Computed values

According to GFN1-xTB (tight binding), WMoS6 in Amm2 (+4.5% biaxial strain in the (001) plane) (remark: doubtful: it relaxed to a cell whose proportions differ from the given one's by over 8%) has a density of states within about 0.2 eV of the Fermi level of 0.191 states/eV per atom, an energy relative to the unstrained cell of 43.45 meV/atom and a mean in-plane stress, positive in tension of 6.959 GPa.
According to DFT-PBE, AlMoN2 in P-3m1 (P = 1.5 GPa) has a density of states within about 0.2 eV of the Fermi level of 0.288 states/eV per atom and a mean Fermi velocity of 6.367 10⁵ m/s.
At the DFT-PBE level, W4Mo3 in C2/m shows a density of states within about 0.2 eV of the Fermi level of 0.533 states/eV per atom.
According to DFT-PBEsol, Zr2CSi in Pmc2_1 has a density of states within about 0.2 eV of the Fermi level of 0.241 states/eV per atom.
At the DFT-PBE level, Cr3Ga in Pm-3n shows a density of states within about 0.2 eV of the Fermi level of 0.663 states/eV per atom.
According to DFT-r2SCAN, Ba3Al2Sn2 in Immm (+0.8% biaxial strain parallel to (001)) has a density of states within about 0.2 eV of the Fermi level of 0.323 states/eV per atom, an energy relative to the unstrained cell of 0.876 meV/atom and a mean in-plane stress, positive in tension of 0.573 GPa.
According to DFT (LDA), a sheet of ordered CdSe0.5Te0.5 has a density of states within about 0.2 eV of the Fermi level of 0.208 states/eV per atom.
According to DFT-PBEsol, corundum V2O3 in R-3c (remark: doubtful) has a density of states within about 0.2 eV of the Fermi level of 0.303 states/eV per atom, a spin polarisation near the Fermi level of 19.79 % and a largest spin moment on one atom of 1.018 μB. Experiment gives it an ordered moment of 1.2 μB (for V).
According to vdW-DF, Ti3Se2Te4 in P3m1 (+3% uniaxial deformation along [11-20]) has a density of states within about 0.2 eV of the Fermi level of 0.397 states/eV per atom.
At the DFT-PBEsol level, InGaTe2H2 in Pmm2 shows a density of states within about 0.2 eV of the Fermi level of 0.275 states/eV per atom.
At the DFT (LDA) level, FeNiB2 in Pmc2_1 (+0.8% uniaxial deformation along [010]) (remark: doubtful) shows a density of states within about 0.2 eV of the Fermi level of 0.234 states/eV per atom.
According to DFT-r2SCAN, NiAs-type MoN in P63/mmc (+4.5% biaxial strain in the (0001) plane, other dimensions held) has a density of states within about 0.2 eV of the Fermi level of 0.519 states/eV per atom and a mean Fermi velocity of 6.333 10⁵ m/s.